Calculated properties

r2SCAN meta-GGA run on trigonal TiMo2Si2C5 (P3m1), neutral C monovacancy (V_C) (site 1 of 5), 40-atom host supercell finished: mean outward NN displacement Δr around the defect = -0.123 angstrom, maximum change in position of a host atom = 0.163 angstrom
PET-OMat-S (machine-learned potential) run on MgZrPdZn (F-43m) finished: lowest zone-center optical phonon frequency (negative if imaginary) = 100.9 cm⁻¹
HSE06 hybrid DFT run on tetragonal vanadium ruthenium silicide VRu2Si (P4/mmm), Cr-for-vanadium substitution (Cr_V), substitution level 1/8 (remark: doubtful: the cells may be in different spin or electronic states, so their differences needn't come from the stated change) finished: energy of substitution = 0.0 eV
DFT (PBEsol) run on orthorhombic Sr2Pt2GaAl intermetallic (Ibam) finished: ΔEf = -0.8 eV per atom
r2SCAN meta-GGA run on trigonal barium gallium tin hydride BaGaSnH (P3m1) finished: a-axis length = 4.561 angstrom, c = 5.384 angstrom, density = 5.593 g/cm³, mean distance to the closest neighbouring atom = 2.209 angstrom, shortest nearest-neighbor distance = 1.716 angstrom
PBEsol+DMFT run on monoclinic rhodium copper selenide RhCuSe4 (P2/m), Fe-for-Cu substitution (Fe_Cu), substitution level 1/4 finished: maximum long-time d-shell magnetic moment in the paramagnetic phase = 2.810 Bohr magnetons, highest instantaneous on-site magnetic moment of the d electrons = 2.962 Bohr magnetons
WC run on tetragonal barium manganese ruthenium phosphide BaMnRuP2 (I-4m2), (100) surface plane, thickness t = 5.8 Å finished: DOS within ~0.2 eV of EF = 0.698 states/eV per atom, spin polarisation in the vicinity of the Fermi level = -39.17 %, maximum local spin moment = 3.096 Bohr magnetons
TM run on tetragonal AuAg5 intermetallic (P4/mmm), (110) surface plane, thickness t = 8.2 Å finished: WF = 4.3 eV
DFT (PBEsol) run on Ta3VN4 (P-6m2), neutral Ta-on-V antisite, 32-atom cell, from the pure elements finished: E_form = -0.2 eV
DFT (PBEsol) run on tetragonal strontium iridium cobalt boride SrIrCoB2 (I-4m2), (100) surface plane, thickness t = 5.6 Å finished: theoretical band-gap energy = 0.0 eV
DFT-LDA run on monoclinic Ga5P2As2Sb (C2), (100) surface plane, thickness t = 13.4 Å finished: theoretical min. direct gap = 0.911 eV
HSE06 hybrid DFT run on orthorhombic PbBrI (Pnma) finished: theoretical widest gap in the density of states around EF = 3.558 eV, theoretical occupied-unoccupied gap = 3.558 eV